DFT results

RPBE//rev-vdW-DF2 gives Nb(CH3)3Cl adsorbed on Si-terminated NbSi2(10-12) (remark: the same calculation in rev-vdW-DF2 missed its lab check; some starts fell apart, so it may be short-lived) an energy of formation from Nb(s), CH4(g), HCl(g) and H2(g) of 1.96 eV.